Calculated properties

r2SCAN meta-GGA run on TlAgHg2Te4 (space group I-42m) finished: ρ = 7.18 g/cm3, energy relative to competing phases = 15 meV per atom, cohesive energy = 2.05 eV/atom, N(EF) = 0.005 per eV per atom
r2SCAN+rVV10 run on Cs4TlSbCl12 (space group P4/mmm, no. 123) finished: ρ = 3.89 g/cm3, energy relative to competing phases = -21 meV per atom, cohesive energy = 3.01 eV/atom
DFT (PBE) run on BaMnS3 (space group P6_3/mmc, no. 194) finished: ρ = 4.31 g/cm3, energy relative to competing phases = -23 meV per atom, cohesive energy = 4.21 eV/atom
r2SCAN meta-GGA run on BaSc2O4 (space group Cmcm, no. 63) finished: ρ = 5.12 g/cm3, energy relative to competing phases = 88 meV per atom, cohesive energy = 6.58 eV/atom
r2SCAN meta-GGA run on AuAsF6 (space group R-3m, no. 166) finished: ρ = 6.18 g/cm3, energy relative to competing phases = 49 meV per atom, cohesive energy = 3.25 eV/atom
r2SCAN+U run on LiMn3O4 (space group Cmmm, no. 65) finished: ρ = 4.86 g/cm3
DFT (PBE) run on HfMoSi (space group P-62m, no. 189) finished: ρ = 10.08 g/cm3, energy relative to competing phases = 74 meV per atom, cohesive energy = 6.38 eV/atom, N(EF) = 1.18 per eV per atom
r2SCAN+rVV10 run on KBS2 (space group C2/m) finished: ρ = 2.14 g/cm3, cohesive energy = 4.29 eV/atom